DFT results

Within rVV10, V5MnFe4 (P4/mmm) is found to have an elastic stiffness c33 of 295.0 GPa, an elastic stiffness c44 of 80.95 GPa, a highest spin magnetic moment among all atomic sites of 1.058 μ_B, a magneto-crystalline anisotropy energy per atom (positive values indicate an easy axis) of 0.001 meV atom⁻¹, a MCA energy density (+ easy axis, − easy plane) of 0.015 MJ/m³ and an orbital magnetic moment of the most magnetic element of 0.018 μ_B. LuMn2Sn2 (I4/mmm) was studied in HISS (remark: not the ground state), where its computed bandgap energy equals 0.00 eV. ZnS (P3m1) was studied in GGA-PBEsol, where its electron effective mass m* equals 0.17 m₀. In the lab, ZnS (phase not stated) shows an electron mass of 0.28 m_e (300 K). ZnInF6 (R-3) (+1.2% uniaxial strain along [0001]) was studied in r²SCAN, where its volume equals 13.1 A^3/atom.